First-principles data

[r²SCAN+rVV10 with HSE06 band edges] cristobalite-like germanium(IV) selenide [I4̄2d, tetragonal], Re at the Ge position (Re_{Ge}) (remark: such peaks were too low in GaN): emission peak energy for radiative electron capture in charge state +1 = 1.31 eV
[r²SCAN with HSE06 band edges] cubic ordered Ga₀.₂₅Al₀.₇₅P [P4̄3m, cubic], Sr at the Ga position (Sr_{Ga}), an ordered alloy (remark: such peaks were too low in GaN; this method missed its lab check on levels): emission peak energy for radiative electron capture in charge state 0 = 1.29 eV
[r²SCAN with HSE06 band edges] B-ditantalum pentoxide, Co at the Ta position (Co_{Ta}) (remark: such peaks were too low in GaN; this method missed its lab check on levels): vertical emission energy for radiative hole capture by the -3 state = 1.99 eV
[r²SCAN with HSE06 band edges + a polaron self-interaction correction] cubic ordered Mg₀.₂₅Zn₀.₇₅Se [P4̄3m, cubic], Bi at the Zn position (Bi_{Zn}), an ordered alloy (remark: such peaks were too low in GaN): vertical emission energy for radiative hole capture by the 0 state = 1.17 eV
[r²SCAN with HSE06 band edges] ordered Hf₀.₅Zr₀.₅O₂ [P2₁, monoclinic], Co interstitial defect (Coᵢ), an ordered alloy (remark: a lower state may be missing; such peaks were too low in GaN): emission peak energy for radiative electron capture in charge state +2 = 1.90 eV